DFT-r2SCAN predicts that Ni2BiS [I-42d] has an interband ε2 at 3 eV of 12 and an interband ε2 at 5 eV of 5.9.
r2SCAN+rVV10 gives RaAtBr [Pnma] an At 6p orbital occupancy per atom of 5.7, a normalized first moment of the occupied At 6p projected density of states about the VBM of -0.97 eV, a Br 4p orbital occupancy per atom of 5.8 and a normalized first moment of the occupied Br 4p projected density of states about the VBM of -2.02 eV.
DFT-r2SCAN predicts that the 193Ir Mössbauer spectrum of Sc-Ru-Ir compound Sc8RuIr2 [#12] has an isomer shift (IS) at the Ir site relative to Ir metal of 2.12 mm/s.
DFT-r2SCAN predicts that the Mg-Ti-Zn compound Mg2TiZn3 [#123] has a (ρλ)_max (worst transport axis) of 21.8 ×10⁻¹⁶ Ω m².